DFT results

| Crystal | Space group | Case | Theory | Remark | Result |
|---|---|---|---|---|---|
| wurtzite GaN | P63mc | Sc on Ga's site next to interstitial H, charge -1, Cs symmetry, local vibrational mode: the highest of 4, mainly a stretch of Sc-H | r2SCAN | - | harmonic frequency ω 1642 1/cm; harmonic frequency with the defect's H replaced by D 1175 1/cm |
| 4H-silicon carbide | - | complex formed by a sulfur atom occupying a carbon lattice site and interstitial hydrogen, 4H polytype, charge +1, Cs symmetry, local vibrational mode: the 2nd highest of 3 | PBEsol at r2SCAN's lattice | - | harmonic frequency ω 1385 1/cm |
| alpha-aluminium oxide | R-3c | complex formed by a carbon atom occupying an oxygen lattice site and a hafnium atom occupying an aluminum lattice site, charge +1, C1 symmetry, local vibrational mode: the only one | HSE06 at r2SCAN's lattice | its lab check passed, but had no case like this; may lie within the host's longitudinal optical band | harmonic frequency ω 920 1/cm |
| Si(110) with a chemisorbed hydrogen overlayer | - | band of the bend of SiH bonded to three Si (4 modes per cell) at the reacting site before the step H* + H* → H2(g) (at two bonded surface atoms (Si-H and Si-H)), slab model with a cell area of 1.3 nm² | r2SCAN+rVV10 | - | intensity-weighted mean harmonic frequency 634 1/cm; harmonic band position after H → D exchange 470 1/cm |
| β-Si3N4(0001) with 6.0 NH2 and 6.0 NH per nm² | - | band of the antisymmetric deformation of SiH3 bonded to N (2 modes per cell) at the reacting site after the step N-H* + SiH3(NiPr2) → N-SiH3* + HNiPr2, 1.5 nm² cell | PBEsol | such values missed their lab check in r2SCAN+rVV10; the product may have lower forms | intensity-weighted mean harmonic frequency 903 1/cm |
| hydrogen-covered (100) face of Si0.5Ge0.5 (2×1 phase, one H bound to each dimer atom) | - | gain peak (mostly the Ge-H stretch of GeH bonded to Ge and two Si) in the infrared difference spectrum (after less before, reacting groups only, field normal to the surface, 20 cm-1 line width) of the step Si-H* + Hf(NMe2)4 → Si-Hf(NMe2)3* + HNMe2, slab model with a cell area of 1.2 nm² | r2SCAN+rVV10 | one random arrangement of the alloy; the product may have lower forms | harmonic frequency ω 2045 1/cm |
| hydroxylated α-cristobalite SiO2(101) (single silanols, 4.9 OH/nm²) | - | band of the O-C stretch of CH3 bonded to O (the 2nd highest in wavenumber of 3 such; one mode per cell) at the reacting site after the step O-H* + Hf(OMe)4 → O-Hf(OMe)3* + MeOH, slab model with a cell area of 1.6 nm² | PBEsol | such values missed their lab check in r2SCAN+rVV10; the product may have lower forms | harmonic frequency ω 1105 1/cm |
| monoclinic hafnium dioxide | - | complex formed by a barium atom occupying a hafnium lattice site and a nitrogen atom occupying an oxygen lattice site, charge +2, at a 3-fold site of O, C1 symmetry, local vibrational mode: the highest of 2, mainly a stretch of O-N | RPBE at r2SCAN's lattice | its lab check passed, but had no case like this | harmonic frequency ω 1085 1/cm |
| diamond-cubic germanium | Fd-3m | complex formed by nitrogen at a substitutional site and phosphorus at a substitutional site, at the measured lattice, charge 0, C3v symmetry, local vibrational mode: the highest of 3, 2-fold degenerate | HSE06 | - | ω_harm (64-site cell, 1 k-point) 610 1/cm |
| IGZO (InGaZnO4) | P2/m | interstitial nitrogen, Ga and Zn ordered in rows, charge +3, C1 symmetry, local vibrational mode: the highest of 3 found about its light atoms, mainly a stretch of O-N | RPBE at r2SCAN's lattice | its lab check passed, but had no case like this; further local modes may be missing | harmonic frequency ω 1281 1/cm |